formula; system; functional; remark; zero-point energy correction to the adsorption energy before reaction [eV]
clean Ge(001)-(2×1) surface; "reaction SnCl2(g) → SnCl2* (addition to dangling bonds; the Sn atom bridges the two sites) at the two atoms of one dimer (bare Ge and bare Ge), A = 2.56 nm² per surface cell"; r2SCAN+rVV10; one of the step's bonds has already formed; 0.02